Q: What does PBEsol+DMFT give for trigonal Mg3Mn3Se4Te2 (P3m1) (biaxial ε∥ = +1%, (0001) plane) (remark: not the ground state)?
A: The maximum dynamically screened moment of a d shell in the paramagnetic state is 4.841 μ_B and the largest instantaneous d-shell magnetic moment is 4.858 μ_B.

Task: estimate the PBEsol+DMFT result for MnTeF (P3m1) (on the lattice of MnSeF).
Answer: maximum dynamically screened moment of a d shell in the paramagnetic state 4.739 μ_B and largest instantaneous d-shell magnetic moment 4.768 μ_B

Task: estimate the PBEsol+DMFT result for hexagonal CoSiN2 (P63/mmc) (lattice fixed to that of CoCN2).
Answer: maximum dynamically screened moment of a d shell in the paramagnetic state 0.077 μ_B, largest instantaneous d-shell magnetic moment 1.294 μ_B and effective mass enhancement 1.107

Q: What does PBEsol+DMFT give for TiSe2 (R3m)?
A: The maximum dynamically screened moment of a d shell in the paramagnetic state is 0.095 μ_B, the largest instantaneous d-shell magnetic moment is 1.471 μ_B and the effective mass enhancement is 1.096.

Task: estimate the PBEsol+DMFT result for rhombohedral SnMo3Se8 (R-3).
Answer: maximum dynamically screened moment of a d shell in the paramagnetic state 1.166 μ_B, largest instantaneous d-shell magnetic moment 2.099 μ_B and effective mass enhancement 2.657

Q: What does PBEsol+DMFT give for Mn2AlB2 MAB phase (Cmmm) (+2% uniaxial strain along [100], other dimensions held)?
A: The maximum dynamically screened moment of a d shell in the paramagnetic state is 0.532 μ_B, the largest instantaneous d-shell magnetic moment is 1.894 μ_B and the effective mass enhancement is 1.685.

Task: estimate the PBEsol+DMFT result for monoclinic MgV2O6 (C2/m) (-3.6% [100] uniaxial strain).
Answer: maximum dynamically screened moment of a d shell in the paramagnetic state 0.061 μ_B and largest instantaneous d-shell magnetic moment 1.464 μ_B

Task: estimate the PBEsol+DMFT result for tetragonal Ba2Li2CoO2Se2 (I4/mmm).
Answer: maximum dynamically screened moment of a d shell in the paramagnetic state 2.838 μ_B and largest instantaneous d-shell magnetic moment 2.878 μ_B